DFT results

## polar orthorhombic (Pca21) Hf0.5Zr0.5O2 with Ga on 12.5% of the cation sites and compensating vacancies on 3.12% of the O sites, clamped to the polar phase's (111) plane at +2% biaxial strain, in its own lowest orientation, one quasi-random Hf14Zr14Ga4O62 cell
HSE06 on r2SCAN+rVV10 geometries results
remark: not checked against measurements; the polar phase is strongly distorted; the best-oriented polar phase is strongly distorted
top of the occupied states relative to that of the polar orthorhombic Pca2_1 film, anion-aligned: 0.00 eV
conduction band minimum relative to that of the polar Pca21 film (aligned at the anions): 0.02 eV

## monoclinic (P21/c) HfO2 with La on 6.25% of the cation sites and compensating vacancies on 1.56% of the O sites, clamped to the polar phase's (001) plane at +1% biaxial strain, in its own lowest orientation, one quasi-random Hf30La2O63 cell
HSE06 on r2SCAN+rVV10 geometries results
remark: not checked against measurements
top of the occupied states relative to that of the polar orthorhombic Pca2_1 film, anion-aligned: -0.02 eV
conduction band minimum relative to that of the polar Pca21 film (aligned at the anions): 0.13 eV

## tetragonal (P42/nmc) ZrO2 with Ti on 12.5% of the cation sites, clamped to the polar phase's (111) plane at -2% biaxial strain, in its own lowest orientation, one quasi-random Zr28Ti4O64 cell
HSE06 on r2SCAN+rVV10 geometries results
remark: not checked against measurements; the tetragonal cell is distorted, and is tetragonal only on average
top of the occupied states relative to that of the polar orthorhombic Pca2_1 film, anion-aligned: -0.14 eV
conduction band minimum relative to that of the polar Pca21 film (aligned at the anions): -0.03 eV

## Sn:HfO$_{2}$ in the antipolar Pbca phase, 6.25 cation% Sn, polar-phase (111) in-plane lattice, ε$_{∥}$ = 0%, this phase in its lowest-energy epitaxial orientation, single quasirandom Hf$_{30}$Sn$_{2}$O$_{64}$ supercell
HSE06 on r2SCAN+rVV10 geometries results
remark: not checked against measurements
top of the occupied states relative to that of the polar orthorhombic Pca2_1 film, anion-aligned: -0.11 eV
conduction band minimum relative to that of the polar Pca21 film (aligned at the anions): -0.07 eV